{"formula": "MFM capacitor at V = 0 (film: Pca21 Hf0.5Zr0.5O2 (001), both electrodes: Mo (110))", "case": "8 cation planes thick, ordered alloy, bcc Mo strained to fit the film, abrupt single-domain model, polarization counted from cubic fluorite, with V in place of all the outermost cations and 1/2 O added for each outermost cation at its top interface, polarized toward the top interface", "xc": "r²SCAN+rVV10", "remark": "not checked against measurements; sensitive to spin", "electric displacement field at the center of the film [μC/cm²]": 61.6}
{"formula": "wurtzite-phase Ga0.67Sc0.33N (0001) layer between two grounded V-terminated VN (111) contacts", "case": "8 cation planes thick, ordered alloy with zigzag chains of the rarer cation, rock-salt VN strained to fit the film, single domain", "xc": "r²SCAN+rVV10", "remark": "not checked against measurements; an interface reacted; rough, as the potential in the film isn't linear", "electric displacement field at the center of the film [μC/cm²]": 117.3}